Computed values

AlN, N_{Al} defect, charge +3, spin 1/2, about Cs symmetry, nucleus: N with 4 Al at 1.86 to 1.91 Å, 2.9 Å from the atom with the most spin, mean of 2 alike; HSE06; isotropic hyperfine parameter A_iso of ¹⁴N: 3.58 MHz; b(¹⁴N) in A∥ = a + 2b: 2.27 MHz; ¹⁴N NQCC: -0.07 MHz; net unpaired spin inside the atomic Voronoi polyhedron: 0.038 electrons; spin-up minus spin-down s occupation in the atom's PAW sphere: 0.002 electrons; site-projected net spin of p character (PAW sphere): 0.029 electrons
β-Si3N4 (P63/m), interstitial Ti, charge +2, spin 1, about S6 symmetry, nucleus: N with 3 Si at 1.70 to 1.73 Å, 4.47 Å from the atom with the most spin, mean of 6 alike; PBEsol on HSE06 geometries; isotropic hyperfine parameter A_iso of ¹⁴N: 0.46 MHz; b(¹⁴N) in A∥ = a + 2b: 0.12 MHz; ¹⁴N NQCC: -2.22 MHz; net unpaired spin inside the atomic Voronoi polyhedron: 0.002 electrons
GaN, Ga_{N} defect, charge 0, spin 1, about C3v symmetry, nucleus: N with 4 Ga at 1.93 to 1.97 Å, 3.25 Å from the atom with the most spin, mean of 6 alike; HSE06; isotropic hyperfine parameter A_iso of ¹⁴N: 10.4 MHz; b(¹⁴N) in A∥ = a + 2b: 1.82 MHz; ¹⁴N NQCC: 0.39 MHz; EFG asymmetry parameter η: 0.60; net unpaired spin inside the atomic Voronoi polyhedron: 0.074 electrons; spin-up minus spin-down s occupation in the atom's PAW sphere: 0.008 electrons